Computed values

Task: estimate the r2SCAN+U+rVV10 result for triclinic Cr₂MgF₁₂ in P-1.
Answer: distance to the convex hull 0.0 meV/atom and theoretical density 3.35 g cm⁻³

Q: What does r2SCAN give for tetragonal GaMg₂CuS₄ in I-42m (remark: signs depend on the cell's orientation)?
A: The electronic EO coefficient r63^el is -0.30 pm/V and the electronic EO coefficient r41^el is -0.32 pm/V.

Task: estimate the r2SCAN+rVV10 and r2SCAN result for monoclinic ordered YAgTe₁.₅Se₀.₅ in Cm.
Answer: C46 -2.5 GPa

Task: estimate the r2SCAN result for β-Al₂Ca₃N₄ (at 600 K).
Answer: 50% thermal conductivity accumulation frequency at 100 nm grain size 99 cm-1 and 90% thermal conductivity accumulation frequency at 100 nm grain size 453 cm-1

Task: estimate the HSE06 + spin-orbit coupling result for trigonal Zn₂Cu₂Mg₃P₄ in P-3m1.
Answer: thermopower S (undoped, T = 300 K) -6 μV/K, thermopower S (undoped, T = 600 K) -4 μV/K and thermopower S (undoped, T = 900 K) -7 μV/K

Task: estimate the r2SCAN+U+rVV10 and HSE06 result for CdCl2-type CoCl2 in R-3m.
Answer: highest infrared-active longitudinal optical mode frequency 290 cm-1

Q: What does r2SCAN give for tetragonal AuAsO₄ in I-4?
A: The highest infrared-active longitudinal optical mode frequency is 855 cm-1.

Task: estimate the r2SCAN+U result for LiCdCoF6 in C2/c (remark: has imaginary modes).
Answer: largest imaginary phonon frequency -76 cm-1 and highest phonon frequency ω_max 595 cm-1

Q: What does r2SCAN give for BiGaO2S in P4mm?
A: The largest component of the Pockels tensor is 9.77 pm/V, the maximum n³r is 154 pm/V and the maximum n³r/ε with ε along the applied field is 7.87 pm/V.

Task: estimate the r2SCAN + spin-orbit coupling result for monoclinic SnCu₂BaS₄ in C2 (remark: The undoped crystal's own electrons and holes change the coefficient by 10 μV/K or more up to 10¹⁸ per cm³ at 900 K, and the second set's often at heavier doping and lower temperature too. Those values hang on the gap, and on giving electrons and holes the same relaxation time. r2SCAN usually makes a gap too narrow. HSE06 gives these bands a gap of 2.13 eV).
Answer: intrinsic carrier concentration at 900 K 8e+16 cm⁻³

Task: estimate the r2SCAN result for orthorhombic HfCuKS₃ in Cmcm (at 300 K).
Answer: κL along a in a single 100 nm grain 3.5 W/(m·K), b-axis lattice thermal conductivity of a single 100 nm grain 0.61 W/(m·K) and phonon thermal conductivity in the c direction inside one 100 nm grain 2.9 W/(m·K)

Task: estimate the r2SCAN and HSE06 result for tetragonal NbCu₂LaBa₂O₈ in I4/mcm (remark: has imaginary modes).
Answer: ion-clamped dielectric constant 4.94, refractive index 2.22, birefringence δ 0.165, R (below Eg) 0.144, electronic polarizability αe 25.7 Å³ per formula unit and highest infrared-active longitudinal optical mode frequency 709 cm-1

Task: estimate the r2SCAN result for Cs3LiF4 in C2/m.
Answer: root mean square displacement (RMSD) of F along the crystallographic a axis at 298 K 0.153 Å, u_rms(F) along b at 298 K 0.162 Å and rms vibrational amplitude of fluorine in the c direction at 298 K 0.182 Å

Task: estimate the r2SCAN+U and HSE06 result for NiCr2GeO6 in R3.
Answer: ion-clamped dielectric constant 4.72, lattice contribution to the permittivity ε_latt 5.78, refractive index 2.17, birefringence δ 0.012, R (below Eg) 0.137 and electronic polarizability αe 12.8 Å³ per formula unit

Task: estimate the HSE06 + spin-orbit coupling result for valence-band holes in monoclinic ordered Ba₀.₂Ca₀.₈Te in C2/m.
Answer: 900 K Seebeck coefficient when doped to 1e+18 carriers per cubic centimeter 596 μV/K, 900 K Seebeck coefficient when doped to 1e+19 carriers per cubic centimeter 399 μV/K, 900 K Seebeck coefficient when doped to 1e+20 carriers per cubic centimeter 209 μV/K and 900 K Seebeck coefficient when doped to 1e+21 carriers per cubic centimeter 65 μV/K

Task: estimate the r2SCAN + spin-orbit coupling result for valence-band holes in orthorhombic ZrK₂O₃ in Pnma.
Answer: 600 K Seebeck coefficient when doped to 1e+18 carriers per cubic centimeter 758 μV/K, 600 K Seebeck coefficient when doped to 1e+19 carriers per cubic centimeter 559 μV/K, 600 K Seebeck coefficient when doped to 1e+20 carriers per cubic centimeter 362 μV/K and 600 K Seebeck coefficient when doped to 1e+21 carriers per cubic centimeter 173 μV/K

Q: What does r2SCAN give for rhombohedral Al₃LiCs₂F₁₂ in R-3m?
A: The cV(298 K) is 0.615 J g⁻¹ K⁻¹.

Task: estimate the HSE06 + spin-orbit coupling result for electrons in BaGaAlO4 in C2.
Answer: 600 K Seebeck coefficient when doped to 1e+18 carriers per cubic centimeter -472 μV/K, 600 K Seebeck coefficient when doped to 1e+19 carriers per cubic centimeter -277 μV/K and 600 K Seebeck coefficient when doped to 1e+20 carriers per cubic centimeter -109 μV/K

Q: What does r2SCAN give for monoclinic RuNd₂NaO₆ in P2₁/c (at 600 K)?
A: The median mean free path (MFP) of heat-conducting phonons is 18 nm, the median group velocity vg of the heat carriers is 2.8 km/s and the median phonon lifetime (heat-carrying modes) is 5.0 ps.

Q: What does r2SCAN give for NaCa2Al2(PO4)2(OH)F4·2H2O in P21/m (at 300 K)?
A: The lattice component of thermal conductivity (κl) is 2.7 W/(m·K), the κ_lat without phonon-isotope scattering is 2.7 W/(m·K), the lattice thermal conductivity at a crystallite size of 100 nm is 2.2 W/(m·K), the lattice thermal diffusivity (D_lat) is 1.0 mm²/s, the CV per unit volume is 2.56 MJ/(m³ K) and the heat-capacity-weighted anharmonic linewidth (% of frequency) is 2.1.

Task: estimate the r2SCAN + spin-orbit coupling result for valence-band holes in monoclinic Cu₂Nd₄O₇ in C2/m.
Answer: 900 K Seebeck coefficient when doped to 1e+18 carriers per cubic centimeter 781 μV/K, 900 K Seebeck coefficient when doped to 1e+19 carriers per cubic centimeter 582 μV/K, 900 K Seebeck coefficient when doped to 1e+20 carriers per cubic centimeter 384 μV/K and 900 K Seebeck coefficient when doped to 1e+21 carriers per cubic centimeter 188 μV/K

Q: What does r2SCAN+rVV10 give for monoclinic ZrSeS in P2₁/m?
A: The root mean square displacement (RMSD) of S along the crystallographic a axis at 298 K is 0.092 Å, the u_rms(S) along b at 298 K is 0.084 Å and the rms vibrational amplitude of sulfur in the c direction at 298 K is 0.097 Å.

Task: estimate the r2SCAN result for Ca2MgO3 in Immm (remark: has imaginary modes; without LO-TO splitting).
Answer: maximum zone-center phonon frequency (no LO-TO splitting) 480 cm-1

Q: What does r2SCAN give for monoclinic SnRhS in P2₁/c (at 600 K)?
A: The κL along a in a single 100 nm grain is 3.9 W/(m·K), the b-axis lattice thermal conductivity of a single 100 nm grain is 4.0 W/(m·K) and the phonon thermal conductivity in the c direction inside one 100 nm grain is 3.9 W/(m·K).